Calculated properties

According to HSE06+BSE, KAgZrF6 (P312) has an exciton binding energy (lowest direct state) of 3.145 eV and a first bright exciton energy EX of 4.573 eV.